Simulation summary

Within MACE-MPA-0 (machine-learned potential), Hg2SSe [#115] (-0.5% (001) biaxial strain) (remark: without LO-TO splitting) is found to have a highest Γ-point phonon frequency of 205 cm⁻¹.
Within DFT (PBEsol), CuPt-ordered In2AsSb (+1.5% (10-10) biaxial strain) is found to have an out-of-plane strain ε⊥ for the (10-10) orientation of -1.173 %.
Within DFT (r2SCAN), YScInN3 [#12] (at 4 gigapascals) is found to have a volume per atom of 13 Å³/atom.
Within RPBE, LiPd2Sn [#225] is found to have an enthalpy of formation of -0.6 eV/atom.